Calculated properties

## isolated neutral Ne–Ru atom pair, lowest electronic state found, classical scattering by the repulsive part of the potential, by centre-of-mass energy
scalar-relativistic Hartree-Fock results
remark: not checked against measurements
diffusion cross section at 100 eV: 3.18 Å²
diffusion cross section at 300 eV: 1.81 Å²
diffusion cross section at 1000 eV: 0.914 Å²
diffusion cross section at 3000 eV: 0.430 Å²

## amorphous phase of In-Ga-Zn-O with 2:3:1 cation stoichiometry, O atom (neighbours Ga at 1.85 Å (which has 4 O), Zn at 1.94 Å (4 O), Zn at 2.04 Å (4 O), In at 2.39 Å (4 O); 2.77 Å from the defect) at an O vacancy (charge +1; the missing O was bonded to 2 In, 1 Ga and 1 Zn; nearest metals Zn at 1.6 Å, In at 1.9 Å, In at 2.4 Å, Ga at 2.6 Å and Ga at 3.7 Å)
HSE06 on r²SCAN geometries results
remark: not checked against measurements; a learned potential made the glass; it may ionize in a larger cell; this form is never the stable one in HSE06
isotropic ¹⁷O hyperfine constant a_iso: -111 MHz
¹⁷O HFC tensor principal value of least magnitude: -100 MHz
intermediate-magnitude principal value of the ¹⁷O hyperfine tensor: -100 MHz
¹⁷O HFC tensor principal value of greatest magnitude: -134 MHz

## bare Ru(0001), reaction HfCp(NMe2)3 → C11H22HfN3* + H* (by C-H scission; HfCp(NMe2)3 = (cyclopentadienyl)tris(dimethylamido)hafnium) at a full inhibitor layer of iodoethane (bound by EtI → C2H4* + I* + ½ H2; 2.5 per nm²), 1.57 nm² cell, gas at 10 Pa
transition-state theory on optB88-vdW//r²SCAN+rVV10 results
remark: not checked against measurements; a product has no bond to the surface, and might desorb; an unconfirmed saddle; assumes that the H is carried off; with estimated vibrations
log10 of the net turnover frequency in s⁻¹ at 150 °C, neglecting competing reactions: -3.6
log10 of the net turnover frequency in s⁻¹ at 250 °C, neglecting competing reactions: -4.2
log10 of the net turnover frequency in s⁻¹ at 350 °C, neglecting competing reactions: -4.7

## Σ13 [001] STGB with a (510) boundary plane in FCC Rh
RPBE results
remark: the same calculation in r2SCAN missed its lab check
grain boundary energy: 1.430 J/m²